Simulation summary

| formula | method | remark | thermodynamic energy threshold E_thr at 0 K [eV] |
|---|---|---|---|
| gas-phase electron-impact dissociative ionization MoBr(CO)2 + e⁻ → CO⁺ + MoBr(CO) + 2e⁻ | B2GP-PLYP-D3(BJ)//ωB97X-D3(BJ) | not checked against measurements; a ground state's spin is unsure | 15.49 |